With HSE06 ΔSCF on r²SCAN+rVV10 geometries, we obtain for a surface F atom (bonded to 2 Hf; 1.6 Å below the adsorbate-free surface's top heavy atom) beside intact adsorbed WF6 on F/a-HfO2 at 6.7 F atoms nm⁻² (surface coverage 0.84 nm⁻²) (remark: its lab check passed, but had no case like this; one small patch, and a learned potential made the glass; the surface is metastable, as it has a lower form; a bond of the surface opens) a F 1s binding energy (referenced to the vacuum level of the adsorbate-free surface, calibrated to one measured line) of 690.93 eV.